DFT results

1. monoclinic Y3Sc2BN6 (space group Cm): r²SCAN ⟨d⟩ from the B site to its 5 NNs 2.057 Å